PH⁻ + SiH₃ channel of dissociative attachment to PH(SiH₃) in the gas phase by r2SCAN-D4//ωB97X-D3(BJ) (remark: not checked against measurements) => minimum energy thermochemically required for the reaction at 0 K 1.76 eV
gaseous Nb(NtBu)Br⁻, quartet, anion of: bromo(tert-butylimido)niobium by ωB97X-D3(BJ) => zero-point vibrational energy 3.438 eV
Cl_ads on free-standing monolayer penta-PdS₂ by r2SCAN+rVV10 with spin–orbit coupling (remark: such values missed their lab check) => charge-state transition level (+1/0) referenced to the VBM -0.25 eV, charge-state transition level (+1/0) under the CBM 1.67 eV, defect level ε(+1/0) with respect to the vacuum level -6.00 eV, charge-state transition level (0/-1) referenced to the VBM 1.28 eV, charge-state transition level (0/-1) under the CBM 0.13 eV, defect level ε(0/-1) with respect to the vacuum level -4.46 eV
vacuum-separated Hf₀.₅Zr₀.₅O₂ (001) slab containing 6 cation planes and constructed from the non-centrosymmetric orthorhombic structure (space group Pca2_1), polar axis c, Hf and Zr in alternate planes, 1×2 cell, with 2 × (OH⁻ added on the positive face and H⁺ added on the negative face), doped with 1 Ti for Hf per 53 Å² cell, dopants in the middle layers by r2SCAN+rVV10 (remark: not checked against measurements; sensitive to the arrangement of H; the k-mesh can miss a band edge) => ionisation potential at the positive polar surface 6.89 eV, ionisation potential at the negatively polarised face 5.80 eV, electron affinity (EA) on the face with positive polarisation charge 3.34 eV, electron affinity of the negative polar surface 2.25 eV, calculated band gap Eg (counting any surface states) 3.56 eV
the gas-phase dissociation 2-C4F8 → CF3CFCF + CF3, parent molecule: (E)-octafluoro-2-butene by PBE0-D3(BJ)//ωB97X-D3(BJ) (remark: not checked against measurements) => dissociation energy at 0 K 4.22 eV
a-HfO₂ on a-Al₂O₃, O atom (bonded to 1 Al at 1.83 Å and 2 Hf at 2.09 to 2.13 Å; 2.8 Å from the defect's centre; 1.7 Å into the amorphous HfO2 from the interface) at an O vacancy (charge 0; 3.1 Å into the amorphous HfO2 from the interface) in a stack by HSE06 (remark: one small model of the interface) => q_IAO(O) in the ground state -0.83 e
orthorhombic disilicon dinitride oxide (Si₂N₂O) [Cmc2₁, orthorhombic], N(O)–Vac(O), charge 0, spin 1/2, about Cs symmetry, nucleus: Si with 1 O at 1.62 Å and 3 N at 1.72 to 1.73 Å, 3.85 Å from the atom with the most spin, mean of 2 alike by DD-PBE0 on HSE06 geometries (remark: the isotropic part lacks core polarization) => isotropic hyperfine interaction with the ²⁹Si nucleus 1.27 MHz, anisotropic part b of the silicon-29 hyperfine interaction (where A∥ = a + 2b) -0.30 MHz
orthorhombic titanium monosilicide (TiSi) [Pnma, orthorhombic], Vac(Si) by RPBE + dilute-defect thermodynamics (remark: the same calculation in r2SCAN missed its lab check on diffusion in compounds) => apparent activation energy of defect formation at 300 °C in the perfectly stoichiometric compound 2.09 eV, apparent defect formation energy at 300 °C, 0.2 at.% excess Si 3.72 eV, apparent defect formation energy at 300 °C, 0.2 at.% excess Ti 0.51 eV
Ru(C₆H₆)(chd)* → Ru(C₆H₆)* + chd* on the Ru(0001) surface, chd: 1,3-cyclohexadiene by harmonic transition-state theory on RPBE//rev-vdW-DF2 (remark: the path may rise further; only an estimate, as no saddle converged; the reactant is unbound in this method, so this means little) => base-10 logarithm of the forward reaction rate constant in s⁻¹ at 200 °C -3.7, base-10 logarithm of the forward reaction rate constant in s⁻¹ at 300 °C -0.8, base-10 logarithm of the forward reaction rate constant in s⁻¹ at 400 °C 1.3
Si(OEt)4 adsorbed on α-cristobalite SiO2(101) with 4.9 single silanols per nm², undissociated, 0.61 molecules/nm² by r2SCAN+rVV10 => substrate deformation energy E_def,sub 0.33 eV, adsorbate distortion energy 0.17 eV, interaction energy of adsorbate and substrate frozen in their adsorbed geometries -1.83 eV, nonlocal vdW term of the adsorption energy -0.51 eV
TiN(100) (clean surface), reaction Mo(PhEt)2 → Mo(PhEt)* + PhEt* (Mo(PhEt)2 = bis(ethylbenzene)molybdenum) at a full inhibitor layer of trimethoxy(propyl)silane (bound by Si(nPr)(OMe)3 → SiC5H13O2* + CH3O*; 1.7 per nm²), less one molecule per cell,, lateral cell area: 1.78 nm² by rev-vdW-DF2//r2SCAN+rVV10 (remark: not checked against measurements; a spectator ligand has slipped on or left its metal; an unconfirmed saddle; its electronic state is in doubt) => energy of the transition state with respect to the separated reactants 1.34 eV, ETS − EIS, with the adsorbed state as initial state (IS) 2.14 eV, ΔE‡ shift of the TS level by the inhibitor (inhibited − uninhibited, best site on each) 1.13 eV
a single Cu adatom on monolayer 1T-HfS2 by transition-state theory on HSE06//r2SCAN+rVV10 with r2SCAN+rVV10's prefactor (remark: the same calculation in r2SCAN+rVV10 missed its lab check on barriers; the program warned about an electronic state; may depend on the cell and k-mesh) => rate constant k_hop(25 °C) per path, easiest direction 1.2e+06 s⁻¹, rate constant k_hop(100 °C) per path, easiest direction 2.4e+07 s⁻¹, rate constant k_hop(250 °C) per path, easiest direction 7.2e+08 s⁻¹, rate constant k_hop(400 °C) per path, easiest direction 4.7e+09 s⁻¹
TiO₂ with a rutile-type crystal structure, coherent (111) epitaxy on RuO₂, film space group C2/m, axes as in ideal rutile, chosen so that a ≤ b by PBEsol on r2SCAN+rVV10 geometries (remark: this method missed its lab check) => optical relative permittivity parallel to a 7.30, bb component of the electronic dielectric tensor 7.30, optical permittivity ε∞ along c 8.57
an isolated pair of neutral I and Xe atoms, lowest electronic state found, relative to the separate atoms by scalar-relativistic ωB97M-V (remark: not checked against measurements) => E_int at R = 2.4 Å 3.119 eV, E_int at R = 2.6 Å 1.492 eV, E_int at R = 2.8 Å 0.664 eV, E_int at R = 3 Å 0.256 eV, E_int at R = 3.25 Å 0.035 eV, E_int at R = 3.5 Å -0.040 eV
a (110) superlattice of perovskite SrTiO3 and LaAlO3, 3 and 1 cation planes in turn, stress-free, space group Pmma, pseudocubic axes a ≤ b by PBEsol (remark: the same calculation in PBEsol on the r2SCAN+rVV10 structure missed its lab check; its symmetry isn't settled) => optical relative permittivity parallel to a 5.77, bb component of the electronic dielectric tensor 5.77, optical permittivity ε∞ along c 5.80
2×1-reconstructed Si(001) with unrebonded SB steps, otherwise H-terminated, reaction SiH3* + H* → SiH2* + H2(g) (elimination from an adsorbed fragment; the group's H leaves with the other site's H) at two neighbouring atoms of a step's edge (Si-SiH3 and Si-H), 4.73 nm² slab cell by HSE06-D3(BJ)//r2SCAN+rVV10 (remark: not checked against measurements; other bonds change too; the path's product lies well above the lowest) => reverse reaction barrier relative to the adsorbed product state 0.49 eV
monoclinic indium gallium zinc oxide (InGaZnO₄) [P2/m, monoclinic], Vac(Ga), cation-ordered structure, total magnetic moment 1 μB for q = -2 and 0 μB for q = -3 by HISS (remark: one charge is never the lowest (negative U); the same atoms are lower as another defect; from an extrapolated curve; such barriers missed their lab check, and real ones can be far lower) => classical hole-capture energy barrier from the crossing of the configuration-coordinate curves, initial charge -3 0.24 eV
holes self-trapped as a peroxide in the +2 charge state in amorphous indium gallium oxide (In:Ga atomic ratio 1:1), within a few Å of an O site at EV, initially d(O–Ga) = 1.87 Å and d(O–In) = 2.04, 2.23 Å by HISS (remark: a learned potential made the glass; not checked against measurements, and a related check on crystals missed; a single hole may be bound too weakly; one site in one model; a lower form of another sort isn't counted) => effective correlation energy U_eff -0.95 eV
amorphous mixed oxide of indium, gallium and zinc in the atomic proportions 2:1:2, O atom (bonded to 2 Ga and 1 Zn; 2.90 Å from the defect) at an O vacancy holding two H (charge +2; as one H on metal and a hydroxyl; the missing O was bonded to 1 In, 1 Ga and 2 Zn; nearest metals Zn at 1.8 Å, Zn at 2.0 Å, Ga at 2.2 Å, In at 2.9 Å and Zn at 3.3 Å) by r2SCAN (remark: not checked against measurements; a learned potential made the glass; without the cell's charged background, about 0.2 eV higher per unit of positive charge; with the core hole its sign may differ) => initial-state O 1s core-level binding energy shift relative to the O average in the defect-free film 0.51 eV, O 1s binding energy shift in the initial-state approximation, relative to the same atom without the defect 0.10 eV
the intermediate in the aqueous cleavage of the Si-O bond of Si(CH3)(OH)2-OSi(OH)3 (a cluster model of a low-k organosilicate) by F⁻, 3 further explicit waters, etchant at 1 mol/L, associative path; at this point: adduct by ωB97M-V/SMD//B3LYP-D4 => Wiberg bond order (WBO) of the silicon–oxygen bond to the leaving group 0.51, q_IAO(central Si) 1.82 e, intrinsic atomic orbital (IAO) charge of the departing oxygen -1.03 e, WBI of the newly formed Si–F bond 0.45
amorphous mixed oxide of indium, gallium and zinc in the atomic proportions 5:1:3, O atom (bonded to 2 In and 1 Zn; 3.15 Å from the defect) at an O vacancy holding one H (charge +1; as H on metal; the missing O was bonded to 1 Ga and 2 Zn; nearest metals Ga at 1.8 Å, Zn at 2.0 Å, Zn at 2.3 Å, Zn at 2.9 Å and Zn at 3.2 Å) by r2SCAN (remark: not checked against measurements; a learned potential made the glass; without the cell's charged background, about 0.2 eV higher per unit of positive charge; with the core hole its sign may differ) => initial-state O 1s core-level binding energy shift relative to the O average in the defect-free film -0.11 eV, O 1s binding energy shift in the initial-state approximation, relative to the same atom without the defect 0.18 eV
amorphous mixed oxide of indium, gallium and zinc in the atomic proportions 2:2:1, Ga atom (bonded to 3 O; to 4 O without the defect; 3.10 Å from the defect) at interstitial H (charge -1; as a hydroxyl; nearest metals Zn at 2.5 Å, In at 2.7 Å, Zn at 2.7 Å, In at 3.0 Å and Ga at 3.1 Å) by HSE06 on r2SCAN geometries (remark: such values missed their lab check; a learned potential made the glass; metals trap two of the electrons, and in HSE06 such forms are almost never as stable as charge +1) => C_Q (e²qQ/h) of ⁷¹Ga 20.1 MHz
WSi2 [I4/mmm], Si migration by the vacancy mechanism, self-diffusion by PBEsol on r2SCAN geometries (remark: not checked against measurements; activation energies built on it missed their lab check) => migration energy in the (001) plane 0.67 eV, upper bound on the 3D migration barrier 1.23 eV
the aqueous cleavage of the Si-Br bond of SiH(SiH3)2-Br (a cluster model of silicon after a halogen's etch) by HF, 3 further explicit waters, etchant at 1 mol/L, direct path with no adduct by ωB97M-V/SMD//B3LYP-D4 (remark: this method missed its lab check) => reactant-complex free energy at 25 °C, referenced to the free reactants 29.6 kJ/mol, ΔGPC relative to isolated reactants (T = 25 °C) -17.1 kJ/mol